{"formula": "Ru(10-10) with one top-layer Ru atom replaced by Mo", "xc": "rev-vdW-DF2", "remark": "this method missed its lab check on pure metals", "Mo_Ru defect formation energy with chemical potentials from solid Mo and solid Ru [eV]": -0.34, "ΔE_seg (this site minus the equivalent site at 4.6 Å depth) [eV]": -0.07}
{"formula": "3C-SiC (F-43m) containing 3.0×10²¹ cm⁻³ of substitutional Bi_Si (6.25% of the Si sublattice)", "case": "neutral dopants in a periodic supercell, undoped r2SCAN lattice parameters, without SOC", "xc": "TASK on r2SCAN geometries", "remark": "not checked against measurements", "theoretical Eg (undoped host) [eV]": 1.990}
{"formula": "reaction RuCl4* + Si* → RuCl3* + SiCl* on Ru/Si-terminated CsCl-type RuSi(110)", "xc": "harmonic transition-state theory on rev-vdW-DF2", "remark": "this method missed its lab check on barriers; the barrier may be too low, as DFT didn't follow the whole path", "log10 of the forward rate constant in s⁻¹ at 200 °C, per site at unit coverages": 7.5, "log10 of the forward rate constant in s⁻¹ at 300 °C, per site at unit coverages": 8.3, "log10 of the forward rate constant in s⁻¹ at 400 °C, per site at unit coverages": 9.0, "base-10 logarithm of the per-site reverse rate constant in s⁻¹ at 300 °C and unit coverages": 2.2}
{"formula": "hydrogen interstitial (H_i) in amorphous In-Zn oxide with In:Zn = 1:1", "case": "structure 2, 162 atoms per cell", "xc": "DFT-r2SCAN", "remark": "a learned potential made the glass; not checked against measurements", "⟨E⟩ over all O sites minus E of the most stable configuration found, charge state +1 [eV]": 0.73, "σE over all O sites, q = +1 [eV]": 0.33}